crystal & space group & case & method & result \\
\hline
MgCd2ZnTe4 & I-4 & (001) surface, ending in Mg (out of MgCd) over 2 Te and, on the other side, ending in Cd (out of MgCd) over 2 Te & r2SCAN+rVV10 & surface energy averaged over both terminations 0.55 J/m2; occupied surface-state energy referenced to the valence band top 0.48 eV; mean direction-averaged surface stress (tensile positive) 0.0 N/m \\
Nb9PdAs7 & P-6 & (21-30) surface, ending in NbAs (out of Nb2As) over As and, on the other side, ending in Nb (out of Nb2As) over As & r2SCAN & surface energy averaged over both terminations 1.80 J/m2; mean direction-averaged surface stress (tensile positive) 0.0 N/m \\
Y3ZnN & Pm-3m & (210) surface, ending in YN (out of Y2N) over YZn and, on the other side, ending in Y (out of Y2N) over YZn & r2SCAN & surface energy averaged over both terminations 1.39 J/m2; mean direction-averaged surface stress (tensile positive) 1.1 N/m \\
Hf2Ru3Sb2 & R3m & (01-12) surface, ending in Ru over 2 Hf and, on the other side, ending in 2 Sb over 2 Ru & r2SCAN & surface energy averaged over both terminations 1.99 J/m2; mean direction-averaged surface stress (tensile positive) 1.1 N/m \\
Sr2Mn3As2O2(001) surface & I4/mmm, #139 & outermost layer half a layer of Sr, subsurface As and, on the other side, outermost layer half a layer of Sr, subsurface MnO2 & r2SCAN & surface energy averaged over both terminations 0.98 J/m2; mean direction-averaged surface stress (tensile positive) 0.2 N/m \\
Magnéli phase W10O29(10-1) surface & - & outermost layer O, subsurface O, O, O, WO, O, O, WO, O, W, O, WO, WO and O and, on the other side, outermost layer O, subsurface O, O, WO, O, O, WO, O, W, O, WO, WO and 2 O & r2SCAN & surface energy averaged over both terminations 0.97 J/m2; mean direction-averaged surface stress (tensile positive) 2.9 N/m \\
Pu2C3 & I-43d & (100) surface, ending in 4 C over Pu2C and, on the other side, ending in Pu2C over Pu2C & r2SCAN & surface energy averaged over both terminations 1.48 J/m2; mean direction-averaged surface stress (tensile positive) 0.4 N/m \\
Ga8As7N(100) surface & F-43m, #216 & outermost layer 2 Ga, subsurface As3N and, on the other side, outermost layer 2 Ga, subsurface 4 As & r2SCAN & surface energy averaged over both terminations 0.98 J/m2; mean direction-averaged surface stress (tensile positive) 0.3 N/m \\
CaMg4Au(101) surface & Pmma, #51 & outermost layer Ca, subsurface Mg and, on the other side, outermost layer Mg, subsurface Ca & r2SCAN & surface energy averaged over both terminations 0.78 J/m2; mean direction-averaged surface stress (tensile positive) 0.3 N/m \\
V7Ge(001) surface & I4/mmm, #139 & outermost layer 2 V, subsurface 2 V and 2 V and, on the other side, outermost layer VGe, subsurface 2 V & r2SCAN & surface energy averaged over both terminations 1.97 J/m2; mean direction-averaged surface stress (tensile positive) 1.7 N/m \\
Ca2RhZn3(10-11) surface & R-3m, #166 & outermost layer Zn, subsurface Ca and, on the other side, outermost layer Ca, subsurface RhZn2 & r2SCAN & surface energy averaged over both terminations 0.87 J/m2; mean direction-averaged surface stress (tensile positive) 2.0 N/m \\
B2 TiFe(100) surface & - & outermost layer Ti, subsurface Fe and, on the other side, outermost layer Fe, subsurface Ti & r2SCAN & surface energy averaged over both terminations 3.45 J/m2; mean direction-averaged surface stress (tensile positive) 2.2 N/m \\
Cu2CdSnTe3S(110) surface & Cm, #8 & outermost layer half a layer of Cd, subsurface Te & r2SCAN+rVV10 & surface energy averaged over both terminations 0.52 J/m2; mean direction-averaged surface stress (tensile positive) 0.3 N/m \\
SrPdIn2(001) surface & Cmcm, #63 & outermost layer SrPd, subsurface In and, on the other side, outermost layer In, subsurface In & r2SCAN & surface energy averaged over both terminations 1.00 J/m2; mean direction-averaged surface stress (tensile positive) 0.5 N/m \\
rhombohedral boron carbide(10-11) surface & R-3m, #166 & outermost layer half a layer of B, subsurface C and, on the other side, outermost layer half a layer of B, subsurface B and 2 B & r2SCAN & surface energy averaged over both terminations 3.09 J/m2; mean direction-averaged surface stress (tensile positive) 1.7 N/m \\
wurtz-stannite AgCd2GaSe4(100) surface & - & outermost layer AgGaSe2, subsurface Se and, on the other side, outermost layer Se, subsurface 2 Cd & r2SCAN+rVV10 & surface energy averaged over both terminations 0.44 J/m2; mean direction-averaged surface stress (tensile positive) 0.4 N/m \\
Mn3AuN(100) surface & Pm-3m, #221 & outermost layer MnAu, subsurface Mn2N and, on the other side, outermost layer Mn2N, subsurface MnAu & r2SCAN & surface energy averaged over both terminations 1.51 J/m2; mean direction-averaged surface stress (tensile positive) 1.2 N/m \\
CuCr2S4 & Fd-3m & (100) surface, ending in Cr2S4 over Cu and, on the other side, ending in Cu over Cr2S4 & r2SCAN & surface energy averaged over both terminations 0.77 J/m2; mean direction-averaged surface stress (tensile positive) -0.2 N/m \\
SrAuZn2Al(001) surface & Imm2, #44 & outermost layer Zn, subsurface ZnAl and, on the other side, outermost layer Sr, subsurface Au & r2SCAN & surface energy averaged over both terminations 1.00 J/m2; mean direction-averaged surface stress (tensile positive) 0.5 N/m \\
LaMnCoGe2(101) surface & I-4m2, #119 & outermost layer Ge, subsurface Co and, on the other side, outermost layer Ge, subsurface Mn & r2SCAN & surface energy averaged over both terminations 1.40 J/m2; mean direction-averaged surface stress (tensile positive) 0.6 N/m \\
Fe2AlGe(001) surface & P4/mmm, #123 & outermost layer AlGe, subsurface 2 Fe and, on the other side, outermost layer 2 Fe, subsurface AlGe & r2SCAN & surface energy averaged over both terminations 1.89 J/m2; mean direction-averaged surface stress (tensile positive) 1.7 N/m \\
La4MgCo(111) surface & F-43m, #216 & outermost layer 3 La, subsurface Mg, 3 La and 3 Co and, on the other side, outermost layer 3 La, subsurface Mg3Co & r2SCAN & surface energy averaged over both terminations 0.75 J/m2; mean direction-averaged surface stress (tensile positive) 0.6 N/m \\
Y4In2O(101) surface & I4/mmm, #139 & outermost layer YO, subsurface Y and, on the other side, outermost layer Y, subsurface In & r2SCAN & surface energy averaged over both terminations 1.16 J/m2; mean direction-averaged surface stress (tensile positive) 0.5 N/m \\
V5Te8(20-1) surface & C2/m, #12 & outermost layer V, subsurface Te and, on the other side, outermost layer Te, subsurface 2 Te, Te and V & r2SCAN+rVV10 & surface energy averaged over both terminations 0.64 J/m2; mean direction-averaged surface stress (tensile positive) 0.5 N/m \\